First-principles data

Ca5Au2N4 (space group P4/ncc), (001) surface by r2SCAN → E<sub>vac</sub> − E<sub>VBM</sub> 2.56 eV
YMoN<sub>3</sub> (010) (space group Pna2<sub>1</sub>, no. 33) by r2SCAN+rVV10 → E<sub>vac</sub> − E<sub>VBM</sub> 5.74 eV
Ruddlesden–Popper Sr<sub>3</sub>Sn<sub>2</sub>O<sub>7</sub> (100) (space group Cmc2<sub>1</sub>, no. 36) by r2SCAN → E<sub>vac</sub> − E<sub>VBM</sub> 4.37 eV
In<sub>2</sub>HfS<sub>3</sub> (10-1) (space group P2<sub>1</sub>/m, no. 11) by r2SCAN → E<sub>vac</sub> − E<sub>VBM</sub> 4.94 eV
Mg<sub>2</sub>SnS<sub>4</sub> (100) (space group Pnma, no. 62) by r2SCAN+rVV10 → E<sub>vac</sub> − E<sub>VBM</sub> 6.81 eV
ThGeO4 (space group I41/a), (001) surface by r2SCAN → E<sub>vac</sub> − E<sub>VBM</sub> 7.02 eV
TlAlF<sub>4</sub> (thallium tetrafluoroaluminate) (space group C2/c, no. 15), (100)-oriented surface by r2SCAN → E<sub>vac</sub> − E<sub>VBM</sub> 6.36 eV
BaTe3 (space group P-421m), (100) surface by r2SCAN → E<sub>vac</sub> − E<sub>VBM</sub> 5.30 eV
CaBiTaO<sub>5</sub> (001) (space group P2<sub>1</sub>, no. 4) by r2SCAN → E<sub>vac</sub> − E<sub>VBM</sub> 4.95 eV
Ba<sub>2</sub>Cu<sub>2</sub>S<sub>3</sub> (11-2) (space group C2/m, no. 12) by r2SCAN → E<sub>vac</sub> − E<sub>VBM</sub> 3.39 eV
AgZnGaTe<sub>3</sub> (310) (space group C222<sub>1</sub>, no. 20) by r2SCAN → E<sub>vac</sub> − E<sub>VBM</sub> 5.30 eV
LiAlTiO<sub>4</sub> (110) (space group Imma, no. 74) by r2SCAN → E<sub>vac</sub> − E<sub>VBM</sub> 6.48 eV